{"compound": "reaction Ru(EtCp)(dmpd)(g) + 25 H2O(g) → Ru(s) + 11 CO2(g) + 3 CO(g) + 35 H2(g)", "system": "dmpd: 2,4-dimethylpentadienyl", "method": "optB88-vdW//rev-vdW-DF2", "remark": "this method missed its lab check, putting depositions too far uphill", "reaction energy (electronic) [eV]": 14.40, "reaction free energy at 200 °C with each gas at 1 bar [eV]": -4.37, "reaction free energy at 300 °C with each gas at 1 bar [eV]": -6.95, "reaction free energy at 400 °C with each gas at 1 bar [eV]": -9.63}
{"compound": "monoclinic CuAl", "space_group": "C2/m", "system": "V_Al-Nᵢ, vacancy on the 4i Al site whose nearest neighbor is Cu at 2.43 Å, cell with β = 125°", "method": "RPBE + defect scattering theory", "remark": "not checked against measurements; less reliable, as a host atom has left its site; probably only metastable against splitting into two defects", "isotropic average of the dilute-limit defect resistivity per at.% [μΩ cm per at.%]": 23.2}
{"compound": "elementary reaction cyclo[C(CH₃)N(CH₃)SiH₂N(CH₃)]_ads → cyclo[C(CH₃)N(CH₃)SiHN(CH₃)]_ads + H_ads over Ni/Si-terminated NiSi(010) (axis setting b < a < c)", "method": "r2SCAN+rVV10//rev-vdW-DF2", "remark": "not checked against measurements", "ΔEr (each adsorbed species calculated separately) [eV]": -0.37}
{"compound": "near-interface oxygen vacancy in the a-Al₂O₃/ZnO(11-20) stack", "system": "3.5 Å into the amorphous Al2O3 from interface 2, at a site bonded to 3 Al", "method": "DFT-HSE06", "remark": "one site in one model", "spin-only total magnetic moment of the supercell, charge state 0 [μB]": 0.00, "minimum aluminum–aluminum separation across the vacancy in the 0 charge state [Å]": 2.66}